Simulation summary

[r2SCAN+rVV10] PaPb2AgS5 (Cmc2_1, no. 36): mean Bader charge (Ag) = 0.38 e, mean Bader charge (Pb) = 1.10 e, mean Bader charge (Pa) = 2.30 e, mean Bader charge (S) = -0.98 e
[r2SCAN meta-GGA] Nb2Ru5Si (Pbam): reflectance (450 nm) = 61 %, reflectance (550 nm) = 57 %, reflectance (633 nm) = 54 %, reflectance (650 nm) = 54 %
[r2SCAN meta-GGA] Cs3Se2O8 (C2, no. 5): hole mass (at 4° from [10−1]) = 10 m_e, hole mass (at 15° from [101]) = 22 m_e
[r2SCAN meta-GGA] AlNi2La6 (Immm, no. 71): states at the Fermi level per eV per atom of its element (La 5d) = 0.75, states at the Fermi level per eV per atom of its element (La 4f) = 0.093, states at the Fermi level per eV per atom of its element (Ni 3d) = 0.23, states at the Fermi level per eV per atom of its element (Al 3p) = 0.31
[r2SCAN meta-GGA] TaCoNi2 (Pmmn): mean Bader charge (Ta) = 1.32 e, mean Bader charge (Co) = -0.30 e, mean Bader charge (Ni) = -0.51 e
[r2SCAN meta-GGA] PdRuZr4 (Cmmm, no. 65): nearest neighbours (Zr–Ru) = 2.85 Å, nearest neighbours (Zr–Pd) = 2.86 Å
[r2SCAN meta-GGA] NpLi4S5 (I4/m, no. 87): distance to the next valence band of its spin = 0.00 eV
[HSE06 hybrid DFT] C12H25Cl3CuN4 (R3, no. 146): calculated band gap = 3.01 eV
[r2SCAN meta-GGA] ZrLi4F8 (Pnma, no. 62): bulk over shear modulus = 1.70, longitudinal sound speed = 5.91 km/s, transverse sound speed = 3.39 km/s, mean sound speed = 3.76 km/s, Debye temperature = 523 K, minimum lattice thermal conductivity = 1.5 W/(m K)
[r2SCAN+rVV10] SrY2S4 (Cmcm): mean Bader basin volume (Sr) = 18.7 Å³, mean Bader basin volume (Y) = 14.4 Å³, mean Bader basin volume (S) = 31.0 Å³
[r2SCAN meta-GGA] Zn2PdRh2NiMg2 (P-4m2, no. 115): permittivity at 633 nm (ε1) = -5.1, permittivity at 633 nm (ε2) = 19
[r2SCAN+rVV10] C8H8Cl2CoN2S2 (C2/c, no. 15): electron mass (at 12° from the normal to the bc plane) = 1.6 m_e, electron mass (at 12° from c) = 5.9 m_e, electron mass (along b) = 21 m_e
[r2SCAN meta-GGA] Zn3Au6Sr2 (R-3c, no. 167): absorption of a small sphere in water (400 to 700 nm) = 23 μm²/μm³, absorption of a small sphere in water (700 to 1350 nm) = 5.8 μm²/μm³
[r2SCAN meta-GGA] PtCeGe2 (Immm, no. 71): formation energy = -0.96 eV/atom
[r2SCAN meta-GGA] Sn2FeZr3Hf3 (P-62m, no. 189): calculated band gap with spin-orbit coupling = 0.00 eV
[r2SCAN meta-GGA] HfGeSi (Cmcm, no. 63): reflectance (450 nm) = 53 %, reflectance (550 nm) = 52 %, reflectance (633 nm) = 53 %, reflectance (650 nm) = 53 %
[r2SCAN meta-GGA] LaPt3P (I4mm): electrons per atom (filled shells, P 3p) = 3.5, band centre from the Fermi level (filled shells, P 3p) = -5.59 eV
[r2SCAN meta-GGA] Ca3O6As (Cmc2_1, no. 36): volume = 14.1 Å³/atom
[r2SCAN meta-GGA] ZnAgCu (P4/nmm, no. 129): resistivity times mean free path along worst axis = 11.1 ×10⁻¹⁶ Ω m²
[r2SCAN meta-GGA] Yb2Se3O12 (P2_1/c, no. 14): formation energy = -1.58 eV/atom
[r2SCAN+rVV10] CsHf2Br9 (P2/c): electron effective mass = 3.40 m_e
[r2SCAN meta-GGA] La8RuRh2 (C2/m): reflectance (450 nm) = 51 %, reflectance (550 nm) = 55 %, reflectance (633 nm) = 58 %, reflectance (650 nm) = 59 %
[r2SCAN+U] WFeLi2O6 (P1, no. 1): volume = 9.8 Å³/atom
[r2SCAN meta-GGA] distrontium rhodate (Sr2RhO4) (I4/mmm, no. 139): states at the Fermi level = 0.30 per eV per atom